DFT results

When NbVO5 [Pmn21] is calculated with r2SCAN+D3(BJ) (remark: doubtful: the cell and its end members may not have kept one structure), the energy of mixing from V2O5 and Nb2O5 in the Pmmn structure is 22.30 meV/atom.
When NbV3O10 [Pm] is calculated with OFR2 (remark: doubtful: it includes the strain energy of another functional's geometry), the energy of mixing from V2O5 and Nb2O5 in the Pmmn structure is 14.12 meV/atom.
We ran DFT-PBEsol on Nb3VO10 [Pm] (remark: doubtful: it includes the strain energy of another functional's geometry) and found that its energy of mixing from V2O5 and Nb2O5 in the Pmmn structure is 12.93 meV/atom.